Computed values

* silicon, iridium interstitial, charge 0, spin 1/2, about Cs symmetry, nucleus: Ir with 6 Si at 2.33 to 2.44 Å, part of the defect, 2.33 Å from the atom with the most spin: HSE06 N↑ − N↓ in the atom's Voronoi cell 0.191 electrons, d-projected spin magnetization within the atom's PAW sphere 0.200 electrons
* 4H-silicon carbide (P63mc), vacancy on the carbon sublattice, 4H polytype, charge -1, spin 1/2, on the quasi-cubic site of C, about Cs symmetry, nucleus: Si with 4 C at 1.88 to 1.90 Å, 3.11 Å from the atom with the most spin, mean of 2 alike: r2SCAN on HSE06 geometries N↑ − N↓ in the atom's Voronoi cell 0.019 electrons
* α-quartz silica (P3221), phosphorus-on-silicon substitution adjacent to a phosphorus-on-silicon substitution, charge +1, spin 1/2, about C1 symmetry, nucleus: Si with 4 O at 1.60 to 1.64 Å, 3.01 Å from the atom with the most spin: PBEsol on HSE06 geometries (remark: this charge is never the stable one) N↑ − N↓ in the atom's Voronoi cell 0.004 electrons
* monoclinic hafnia, chromium-on-hafnium substitution, charge +1, spin 1/2, about C1 symmetry, nucleus: Hf with 7 O at 2.05 to 2.28 Å, 3.32 Å from the atom with the most spin: r2SCAN on HSE06 geometries N↑ − N↓ in the atom's Voronoi cell 0.004 electrons
* β-silicon nitride, silicon self-interstitial, charge -1, spin 1/2, about Cs symmetry, nucleus: Si with 4 N at 1.72 to 1.80 Å, 2.84 Å from the atom with the most spin, mean of 2 alike: DD-PBE0 on HSE06 geometries N↑ − N↓ in the atom's Voronoi cell 0.018 electrons